First-principles data

crystal  case  theory  remark  binding energy Eb of the oxygen 1s level with respect to the Fermi energy after calibration to one experimental line [eV]
(110) surface of molybdenum with a 2×1 superstructure of oxygen in threefold hollows at half-monolayer coverage  surface O atom (bonded to 3 Mo, and to Mo of the adsorbate; 0.1 Å above the adsorbate-free surface's top heavy atom) beside reacted Mo(CO)6 (split into C5MoO5 (on Mo and O) and CO (on Mo)), surface concentration Γ = 0.89 nm⁻²  r²SCAN ΔSCF on r²SCAN+rVV10 geometries  its lab check passed, but had no case like this; other products may be lower  530.77